{"formula": "niobium oxide arsenate", "sg": "P4/nmm", "case": "-2% axial strain in the [110] direction", "xc": "GGA-PBE", "remark": "doubtful", "hole eff. mass (directional harmonic avg.) [mₑ]": 2.101}
{"formula": "AuGaSeTe", "sg": "P3m1", "xc": "PBE+D3(BJ)", "volume per atom [Å³/atom]": 27.0}
{"formula": "Pb2TlNbO6", "sg": "Amm2", "xc": "MACE-MPA-0 (machine-learned potential)", "minimum optical phonon frequency ω_min at the Γ point (imaginary modes negative) [cm-1]": 46.15}
{"formula": "ordered SrZr0.5Hf0.5O3", "sg": "P4/mbm", "xc": "MACE-MPA-0 (machine-learned potential)", "volume per atom [Å³/atom]": 14.2}